clean m-ZrO₂(1̄11), surface Zr atom (bonded to 6 O, and to Br of the adsorbate; 1.1 Å below the adsorbate-free surface's top heavy atom) beside intact adsorbed HBr, surface concentration Γ = 0.75 nm⁻² / r²SCAN ΔSCF on r²SCAN+rVV10 geometries (remark: its lab check passed, but had no case like this; its calibration, in a metal, may not carry over; at best metastable, as a reacted form is lower; less sure for a transition metal in a compound) / core-level Zr 3d5/2 binding energy (from the vacuum level of the adsorbate-free surface, calibrated to one measured line): 186.92 eV
bare, distorted (100) surface of cubic TaN, Zr atom (bonded to 4 Cl, and to N and 2 Ta of the surface) of intact adsorbed ZrCl4, surface concentration Γ = 0.65 nm⁻² / r²SCAN ΔSCF on r²SCAN+rVV10 geometries (remark: its lab check passed, but had no case like this; the thin slab distorts; the surface is metastable, as it has a lower form; the slab is probably too thin, so it may be 0.4 eV off; its calibration, in a metal, may not carry over; less sure for a transition metal in a compound) / core-level Zr 3d5/2 binding energy (from the Fermi level, calibrated to one measured line): 179.97 eV
low-cristobalite SiO₂ (101) facet terminated by single silanols at 4.9/nm², Zr atom (in C12H29O4Zr; bonded to 4 O, and to 2 O of the surface) of reacted Zr(OiPr)4 (turned into C12H29O4Zr (with H from the slab, on O)), surface concentration Γ = 0.61 nm⁻² / PBEsol ΔSCF on r²SCAN+rVV10 geometries (remark: its lab check passed, but had no case like this; its calibration, in a metal, may not carry over; other products may be lower; less sure for a transition metal in a compound) / core-level Zr 3d5/2 binding energy (from the vacuum level of the adsorbate-free surface, calibrated to one measured line): 186.29 eV
AlN(0001), with OH on three in four of the top Al atoms and H2O on the rest, Zr atom (bonded to 4 Cl, and to 3 O of the surface) of intact adsorbed ZrCl4, coverage 1.00 per nm² / PBEsol ΔSCF on r²SCAN+rVV10 geometries (remark: its lab check passed, but had no case like this; the slab has an unscreened polarization field; the surface is metastable, as it has a lower form; partly dissociated, with a bond stretched by over 18%; the slab's own field lowers the top's lines by roughly 0.55 eV against the substrate's; its calibration, in a metal, may not carry over; a bond of the surface opens; less sure for a transition metal in a compound) / core-level Zr 3d5/2 binding energy (from the vacuum level of the adsorbate-free surface, calibrated to one measured line): 186.71 eV
hydroxylated monoclinic HfO2(001), with 7.6 bridging OH per nm², Zr atom (in C8H26N4Zr; bonded to 4 N, and to 2 O of the surface) of reacted Zr(NMe2)4 (turned into C8H26N4Zr (with H2 from the slab, on O)), coverage 0.95 per nm² / HSE06 ΔSCF on r²SCAN+rVV10 geometries (remark: its lab check passed, but had no case like this; its calibration, in a metal, may not carry over; other products may be lower; less sure for a transition metal in a compound) / core-level Zr 3d5/2 binding energy (from the vacuum level of the adsorbate-free surface, calibrated to one measured line): 186.50 eV